Simulation summary

Sn3CoTi5 (space group P6_3/mcm) by r²SCAN -> Sn 5p electron count per atom (filled states) 3.2, occupied Sn 5p band center relative to the Fermi level -2.95 eV
Ga4IrRh2Sr (space group R-3m) by r²SCAN -> Rh 4d electron count per atom (filled states) 8.4, occupied Rh 4d band center relative to the Fermi level -2.63 eV, Ir 5d electron count per atom (filled states) 8.1, occupied Ir 5d band center relative to the Fermi level -3.27 eV, Ga 4s electron count per atom (filled states) 1.1, occupied Ga 4s band center relative to the Fermi level -6.99 eV